First-principles data

At the HSE06-D3(BJ)//r2SCAN+rVV10 level, the reaction Zr(SCH3)3* + F* → Zr vacancy + ZrF(SCH3)3(g) at a top Zr atom (originally bonded to 6 F; already out on the surface, 6.4 Å from its lattice site) on fluorinated m-ZrO2(-111) with 18.0 F/nm² (in a rebuilt form of the surface, 1.33 nm² cell) (remark: not checked against measurements; a state may be metastable; includes a rearrangement of the surface; the surface has many rebuilt forms, and lower ones may exist; the surface is metastable, as it has a lower form) shows a desorption energy of the etch product of 3.87 eV.
According to ωB97M-V//r2SCAN+rVV10, the reaction Sc(PMe3)* + 3 F* → Sc vacancy + ScF3(PMe3)(g) at a top Sc atom (originally bonded to 6 F) on ScF3 (100) facet at its site of sixfold coordination (1.62 nm² cell) (remark: not checked against measurements; a state may be metastable; includes a rearrangement of the surface; the vacancy's form may be peculiar to r2SCAN+rVV10) has a desorption energy of the etch product of 4.49 eV.
According to r2SCAN+rVV10, the reaction Al(Me2amd)3* → Al vacancy + Al(Me2amd)3(g) (Me2amd = N,N'-dimethylacetamidinate) at a top Al atom (originally bonded to 6 F) on α-AlF3(01-12) at its sixfold-coordinated site (1.92 nm² cell) (remark: not checked against measurements; a state may be metastable) has a desorption energy of the etch product of 4.47 eV.
At the rev-vdW-DF2//r2SCAN+rVV10 level, the reaction Cu(N2H4)* + Cl* → Cu vacancy + CuCl(N2H4)(g) at a top Cu atom (originally bonded to 3 Cl) on CuCl(110) (1.60 nm² cell) (remark: not checked against measurements; the whole slab distorted, so it may not be the real surface) shows a desorption energy of the etch product of 1.64 eV.
According to r2SCAN+rVV10, the reaction GaCl3(CH3CN)2* + 3 H* (on O) → Ga vacancy holding 3 H + GaCl3(CH3CN)2(g) at a top Ga atom (originally bonded to 3 O) on clean (010) facet of β-Ga2O3 (1.37 nm² cell) (remark: not checked against measurements; a state may be metastable; the surface is metastable, as it has a lower form) has a desorption energy of the etch product of 3.52 eV.
According to HSE06-D3(BJ)//r2SCAN+rVV10, the reaction InCl3(CO)2* + 3 H* (on O) → In vacancy holding 3 H + InCl3(CO)2(g) at a top In atom (originally bonded to 5 O) on bare (111) facet of bixbyite-structured In2O3 (1.78 nm² cell) (remark: not checked against measurements; a state may be metastable) has a desorption energy of the etch product of 2.88 eV.
At the ωB97M-V//r2SCAN+rVV10 level, the reaction YH* + 2 F* → Y vacancy + YHF2(g) at a top Y atom (originally bonded to 3 O and 3 F) on fluorinated (111) surface of cubic bixbyite Y2O3, 3.1 F atoms/nm² (1.94 nm² cell) (remark: not checked against measurements) shows a desorption energy of the etch product of 8.92 eV.
At the rev-vdW-DF2//r2SCAN+rVV10 level, the reaction La(HCOO)2* + Cl* → La vacancy + LaCl(HCOO)2(g) at a top La atom (originally bonded to 8 Cl) on (10-10) LaCl3 (1.96 nm² cell) (remark: not checked against measurements) shows a desorption energy of the etch product of 4.51 eV.
At the HSE06-D3(BJ)//r2SCAN+rVV10 level, the reaction CuCl2(NH3)2* + 2 H* (on O) → Cu vacancy holding 2 H + CuCl2(NH3)2(g) at a top Cu atom (originally bonded to 3 O) on clean CuO(111) (1.39 nm² cell) (remark: not checked against measurements; a state may be metastable; an electron also moves, which the equation doesn't show; another spin state is close in energy; r2SCAN+rVV10 distorts this crystal's cell) shows a desorption energy of the etch product of 1.91 eV.
According to r2SCAN+rVV10, the reaction Li(N2H4)* + F* → Li vacancy + LiF(N2H4)(g) at a top Li atom (originally bonded to 5 F) on (100) LiF (1.18 nm² cell) (remark: not checked against measurements) has a desorption energy of the etch product of 3.69 eV.
At the ωB97M-V//r2SCAN+rVV10 level, the reaction Hf(C2H5)3* + F* → Hf vacancy + HfF(C2H5)3(g) at a top Hf atom (originally bonded to 6 F) on non-crystalline HfOF2 (1.39 nm² cell) (remark: not checked against measurements; one site of one small amorphous model) shows a desorption energy of the etch product of 3.02 eV.
At the rev-vdW-DF2//r2SCAN+rVV10 level, the reaction Hf(Me2amd)3* + F* → HfF(Me2amd)3(g) (Me2amd = N,N'-dimethylacetamidinate) at the added Hf atom (originally bonded to 6 F) on HfF4(100) slab with one more HfF4 unit (1.52 nm² cell) (remark: not checked against measurements; a state may be metastable) shows a desorption energy of the etch product of 2.87 eV.